Simulation summary

Within r²SCAN-L, intermetallic MgPdAu6 (space group Fmmm) is found to have a density of states within about 0.4 eV of the Fermi level of 0.323 states/eV per atom.